DFT results

DFT-PBEsol gives a zinc atom occupying a gold lattice site (Zn_Au) in orthorhombic AuKRbAs (space group Ama2) (1 in every 8 substituted) (remark: doubtful) a total magnetic moment per cell of 0.250 μB and a largest local spin magnetic moment μ_spin of 0.011 μB.
DFT (r2SCAN) predicts that Si substituting for Al (site 4 of 6) in ScAl3N4 (space group P3m1) (1 in 18) has a total magnetic moment per cell of 1 μB and a largest local spin magnetic moment μ_spin of 0.113 μB.
DFT-PBEsol gives Ga substituting for Sn in Cs2Au2SnS4 (space group C2/c) (1 in 4) a total magnetic moment per cell of 0.986 μB.
r²SCAN+rVV10 predicts that a neutral Al-on-P antisite in NaAlPO4F (space group C2/c) (48-atom cell) has a total magnetic moment per cell of 2 μB and a largest local spin magnetic moment μ_spin of 0.422 μB.
rev-vdW-DF2 predicts that a cadmium atom occupying a lutetium lattice site (Cd_Lu) in zircon lutetium orthovanadate (1 in every 8 substituted) has a total magnetic moment per cell of 0.923 μB and a largest local spin magnetic moment μ_spin of 0.054 μB.
PBEsol+U gives a cobalt atom occupying a zinc lattice site (Co_Zn) in zinc-blende ZnS (space group F-43m) (25% Co doping) a total magnetic moment per cell of 3 μB and a largest local spin magnetic moment μ_spin of 2.499 μB.
mTASK gives a hafnium atom occupying a magnesium lattice site (Hf_Mg) in zinc-blende magnesium selenide (1 in every 27 substituted) a total magnetic moment per cell of 1.982 μB and a largest local spin magnetic moment μ_spin of 1.395 μB.
DFT (r2SCAN) predicts that Au substituting for Hg in K2HgSnSe4 (space group I-42m) (1 in 4) has a total magnetic moment per cell of 1 μB and a largest local spin magnetic moment μ_spin of 0.243 μB.
TASK predicts that the neutral copper interstitial (Cu_i) in monoclinic NbCl3Br (space group C2/m) (calculated in a cell of 30 atoms) has a total magnetic moment per cell of 1 μB and a largest local spin magnetic moment μ_spin of 0.396 μB.
DFT-PBEsol gives a cobalt atom occupying a zirconium lattice site (Co_Zr) in scheelite zirconium germanate (25% Co doping) a total magnetic moment per cell of 5 μB and a largest local spin magnetic moment μ_spin of 3.068 μB.
DFT-PBEsol predicts that an arsenic atom occupying a sulfur lattice site (As_S) (next to 4 Cd) in orthorhombic ZnCdS2 (space group Pmm2) (1 in every 12 substituted) (remark: doubtful) has a total magnetic moment per cell of 0.224 μB and a largest local spin magnetic moment μ_spin of 0.049 μB.
DFT (r2SCAN) predicts that a neutral N vacancy in MnWN2 (space group P63/mmc) (32-atom cell) (remark: doubtful) has a total magnetic moment per cell of 37.68 μB.
DFT (r2SCAN) predicts that a neutral missing phosphorus atom (v_P) (next to 4 In) in orthorhombic GaIn3P3As (space group Amm2) (calculated in a cell of 32 atoms) (remark: doubtful) has a total magnetic moment per cell of 0.444 μB and a largest local spin magnetic moment μ_spin of 0.048 μB.
SOGGA predicts that a zinc atom occupying a silicon lattice site (Zn_Si) (next to 6 Ca and 3 Sr) in trigonal CaSrSi (space group P31m) (1 in every 9 substituted) has a total magnetic moment per cell of 1.996 μB and a largest local spin magnetic moment μ_spin of 0.136 μB.
DFT-PBEsol gives a tantalum atom occupying a tin lattice site (Ta_Sn) in rhombohedral SnLa2CaO6 (space group R-3) (1 in every 4 substituted) a total magnetic moment per cell of 1 μB and a largest local spin magnetic moment μ_spin of 0.236 μB.
GAM gives a cobalt atom occupying an aluminum lattice site (Co_Al) (site 1 of 3) in monoclinic Al2GaCu3Se6 (space group C2) (1 in every 8 substituted) (remark: doubtful: the moment doesn't fit the electron count, so bands are partly filled on this k-mesh) a total magnetic moment per cell of 2.764 μB and a largest local spin magnetic moment μ_spin of 2.131 μB.
optB88-vdW+U predicts that Mg substituting for Sn in pyrite-type SnO2 (space group Pa-3) (1 in 16) has a total magnetic moment per cell of 2 μB and a largest local spin magnetic moment μ_spin of 0.169 μB.
DFT-PBEsol gives N substituting for O (next to 2 Li and 1 Ta) in LiTaO3 (space group Cmcm) (1 in 18) a total magnetic moment per cell of 1 μB and a largest local spin magnetic moment μ_spin of 0.486 μB.
r²SCAN+rVV10 gives a carbon atom occupying a nitrogen lattice site (C_N) (site 2 of 3) in orthorhombic CrMg3N4 (space group Pmn21) (1 in every 16 substituted) a total magnetic moment per cell of 1 μB and a largest local spin magnetic moment μ_spin of 0.366 μB.
TASK predicts that a nitrogen atom occupying an oxygen lattice site (N_O) in rhombohedral La3SeO3 (space group R-3) (16.7% N doping) has a total magnetic moment per cell of 1 μB and a largest local spin magnetic moment μ_spin of 0.034 μB.
DFT-PBEsol predicts that a copper atom occupying a germanium lattice site (Cu_Ge) in thortveitite-type scandium pyrogermanate (25% Cu doping) has a total magnetic moment per cell of 3 μB and a largest local spin magnetic moment μ_spin of 0.998 μB.
WC gives a neutral missing arsenic atom (v_As) (next to 3 Al and 1 In) in trigonal AlGaInAs3 (space group P3m1) (calculated in a cell of 24 atoms) (remark: doubtful: the moment doesn't fit the electron count, so bands are partly filled on this k-mesh) a total magnetic moment per cell of 0.641 μB and a largest local spin magnetic moment μ_spin of 0.035 μB.
LAK gives a neutral H interstitial in zircon-type ScAsO4 (space group I41/amd) (36-atom cell) a total magnetic moment per cell of 1 μB and a largest local spin magnetic moment μ_spin of 0.263 μB.
optB88-vdW predicts that a neutral missing sodium atom (v_Na) in trigonal SrNa2O2 (space group P-3m1) (calculated in a cell of 45 atoms) has a total magnetic moment per cell of 0.935 μB and a largest local spin magnetic moment μ_spin of 0.086 μB.
DFT-PBEsol gives the neutral hydrogen interstitial (H_i) in trigonal AcLi2NaP2 (space group P-3m1) (calculated in a cell of 54 atoms) (remark: doubtful: the moment doesn't fit the electron count, so bands are partly filled on this k-mesh) a total magnetic moment per cell of 0.750 μB and a largest local spin magnetic moment μ_spin of 0.131 μB.
hybrid DFT (HSE06) predicts that a bromine atom occupying an iodine lattice site (Br_I) (site 1 of 2) in rhombohedral RuY7I12 (space group R-3) (1 in every 24 substituted) has a total magnetic moment per cell of 2 μB and a largest local spin magnetic moment μ_spin of 0.115 μB.
hybrid DFT (HSE06) predicts that a neutral missing magnesium atom (v_Mg) in tetragonal MgCs2I4 (space group I4/mmm) (calculated in a cell of 35 atoms) (remark: doubtful) has a total magnetic moment per cell of 2 μB.
DFT-PBEsol predicts that a nitrogen atom occupying an oxygen lattice site (N_O) (site 7 of 8) in monoclinic TiHfGe2O8 (space group Pm) (1 in every 32 substituted) has a total magnetic moment per cell of 1 μB and a largest local spin magnetic moment μ_spin of 0.662 μB.
r²SCAN+D3(BJ)-ATM predicts that a vanadium atom occupying a zinc lattice site in tetragonal Zn2Hg2SeTe3 (space group P-4m2) (1 in every 8 substituted) has a total magnetic moment per cell of 2.926 μB and a largest local spin magnetic moment μ_spin of 2.526 μB.
DFT-PBEsol gives an arsenic atom occupying an oxygen lattice site (As_O) (next to 4 La) in pyrochlore-type lanthanum zirconate (1 in every 28 substituted) a total magnetic moment per cell of 1 μB and a largest local spin magnetic moment μ_spin of 0.425 μB.
MS-PBEl gives an osmium atom occupying an iron lattice site (Os_Fe) in cubic AlFeCrHf (space group F-43m) (1 in every 8 substituted) (remark: doubtful) a total magnetic moment per cell of 24 μB and a largest local spin magnetic moment μ_spin of 3.228 μB.
r²SCAN+rVV10 gives a neutral Ni-on-Pt antisite in CaNiPt3O8 (space group R-3m) (26-atom cell) a total magnetic moment per cell of 4 μB and a largest local spin magnetic moment μ_spin of 1.700 μB.